First-principles data

Interstitial Ba in BaNb2O6 (Pbam) (in the growth that favours it most) was studied in r²SCAN with HSE06 band edges (remark: further charges may be stable), where its defect formation energy with EF halfway between the VBM and CBM equals 0.79 eV.
A nitrogen interstitial (N_i) in hexagonal antiperovskite Ba3SbN (in the growth that favours it most) was studied in r²SCAN+rVV10 with HSE06 band edges, where its defect formation energy with EF halfway between the VBM and CBM equals 1.21 eV.
Interstitial Sn in SnGeO4 (I41md) (in the growth that favours it most) was studied in r²SCAN with HSE06 band edges (remark: further charges may be stable), where its defect formation energy with EF halfway between the VBM and CBM equals -0.47 eV.
Within r²SCAN with HSE06 band edges, Ge on Hf's site in HfGeO4 (I41/a) (in the growth that favours it most) (remark: further charges may be stable) is found to have a defect formation energy with EF halfway between the VBM and CBM of 2.52 eV.
Sb on Ge's site in BaGeO3 (P212121) (in the growth that favours it most) was studied in r²SCAN with HSE06 band edges, where its defect formation energy with EF halfway between the VBM and CBM equals 1.02 eV.
Within r²SCAN with HSE06 band edges, antimony substituting for germanium (SbGe) in Sr3GeO5 (P4/ncc) (in the growth that favours it most) (remark: further charges may be stable) is found to have a defect formation energy with EF halfway between the VBM and CBM of 1.65 eV.
Al on Sn's site in BaSnSi3O9 (P-6c2) (in the growth that favours it most) was studied in r²SCAN with HSE06 band edges (remark: further charges may be stable), where its defect formation energy with EF halfway between the VBM and CBM equals 0.52 eV.
Within r²SCAN with HSE06 band edges, chlorine substituting for oxygen (ClO) in BaGe2O5 (Cmce) (site 8e at 0.25 0.25 0.25, in the growth that favours it most) is found to have a defect formation energy with EF halfway between the VBM and CBM of 1.44 eV.
V on W's site in La2W2O9 (P-1) (site 2i at 0.34 0.35 0.8, in the growth that favours it most) was studied in r²SCAN with HSE06 band edges, where its defect formation energy with EF halfway between the VBM and CBM equals 1.06 eV.
Oxygen substituting for nitrogen (ON) in Y2ScN3 (P-3m1) (site 1b at 0 0 0.5, in the growth that favours it most) was studied in r²SCAN with HSE06 band edges (remark: further charges may be stable; Its formation energy is below zero at every Fermi level, so either the crystal takes up this defect in bulk, or a competing phase that would limit it isn't listed), where its defect formation energy with EF halfway between the VBM and CBM equals -1.09 eV.
Beryllium substituting for boron (BeB) in BaAl(BO3)F2 (P-62c) (in the growth that favours it most) was studied in r²SCAN with HSE06 band edges (remark: further charges may be stable), where its defect formation energy with EF halfway between the VBM and CBM equals 0.56 eV.
Sodium substituting for barium (NaBa) in KBaYSi2O7 (P2_1/c) (in the growth that favours it most) was studied in r²SCAN with HSE06 band edges (remark: further charges may be stable), where its defect formation energy with EF halfway between the VBM and CBM equals -0.25 eV.
Lead substituting for bismuth (PbBi) in TbBi2O4Br (P4/mmm) (in the growth that favours it most) was studied in r²SCAN with HSE06 band edges, where its defect formation energy with EF halfway between the VBM and CBM equals 0.30 eV.
W on Ta's site in AlTaO4 (I41md) (in the growth that favours it most) was studied in r²SCAN with HSE06 band edges, where its defect formation energy with EF halfway between the VBM and CBM equals -0.21 eV.
Within r²SCAN with HSE06 band edges, interstitial Zn in LiNbO3-type ZnSnO3 (R3c) (in the growth that favours it most) (remark: further charges may be stable) is found to have a defect formation energy with EF halfway between the VBM and CBM of -0.76 eV.
Within r²SCAN with HSE06 band edges, iron substituting for zirconium (FeZr) in lakargiite (CaZrO3) (in the growth that favours it most) is found to have a defect formation energy with EF halfway between the VBM and CBM of 0.19 eV.
Within r²SCAN with HSE06 band edges, barium substituting for yttrium (BaY) in cubic Y2O3 (Ia-3) (site 8a at 0 0 0, in the growth that favours it most) (remark: further charges may be stable) is found to have a defect formation energy with EF halfway between the VBM and CBM of 0.67 eV.
Manganese substituting for indium (MnIn) in In3AlSb4 (P-43m) (in the growth that favours it most) was studied in r²SCAN+rVV10 with HSE06 band edges (remark: further charges may be stable), where its defect formation energy with EF halfway between the VBM and CBM equals 0.74 eV.
Within r²SCAN with HSE06 band edges, aluminum substituting for germanium (AlGe) in CaGeO3 (I4_1/a) (site 8d at 0 0 0.5, in the growth that favours it most) (remark: further charges may be stable) is found to have a defect formation energy with EF halfway between the VBM and CBM of 0.52 eV.
Within r²SCAN+rVV10 with HSE06 band edges, interstitial Al in GaAlSb2 (P-4m2) (in the growth that favours it most) (remark: further charges may be stable) is found to have a defect formation energy with EF halfway between the VBM and CBM of 1.52 eV.
Within r²SCAN with HSE06 band edges, a titanium antisite on the hafnium site (TiHf) in HfTiO4 (I4_1/a) (in the growth that favours it most) is found to have a defect formation energy with EF halfway between the VBM and CBM of 0.67 eV.
Within r²SCAN with HSE06 band edges, silicon substituting for aluminum (SiAl) in alpha-Li5AlO4 (in the growth that favours it most) is found to have a defect formation energy with EF halfway between the VBM and CBM of -0.79 eV.
Fluorine substituting for sulfur (FS) in La5O2NS4 (C2/m) (site 4i at 0.34 0 0.76, in the growth that favours it most) was studied in r²SCAN with HSE06 band edges (remark: further charges may be stable), where its defect formation energy with EF halfway between the VBM and CBM equals -0.36 eV.
Niobium substituting for silicon (NbSi) in Si2ON2 (Cmc2_1) (in the growth that favours it most) was studied in r²SCAN with HSE06 band edges, where its defect formation energy with EF halfway between the VBM and CBM equals 2.88 eV.